Calculated properties

TiKS$_{2}$ (P6$_{3}$/mmc) / DFT-r2SCAN (remark: the magnetic order is undecided) / maximum local magnetic moment: 0.78 μ_B / magnetisation μ$_{0M}$: 0.00 T / Fermi-level spin polarization magnitude: 0.0 % / min(E$_{non}$-FM) − E$_{FM}$: -1 meV per magnetic atom